Calculated properties

Al3InP2As2 (space group Pm) by LDA (remark: doubtful: it includes the strain energy of another functional's geometry) -> enthalpy of mixing ΔH_mix from the Pmn21 end members In2PAs and Al2PAs 7.497 meV/atom